1. MgPd2Bi (Fm-3m): DFT-r2SCAN formation energy -0.5 eV per atom
2. TiBrCl (Pmn21): r2SCAN+U+rVV10 formation energy -1.7 eV per atom
3. InPt4Sr2As3 (P-4m2): DFT-r2SCAN formation energy -0.8 eV per atom
4. Er2O2CN2 (P-3m1): DFT-r2SCAN formation energy -2.5 eV per atom
5. CuLaSiN (P4/nmm): DFT-r2SCAN formation energy -1.0 eV per atom
6. GaMn4GeC2 (P-6m2): DFT-r2SCAN formation energy -0.1 eV per atom
7. C15H10Br4N2 (P-1): r2SCAN+rVV10 formation energy 0.1 eV per atom
8. HfZrCo2 (Fm-3m): DFT-r2SCAN formation energy -0.4 eV per atom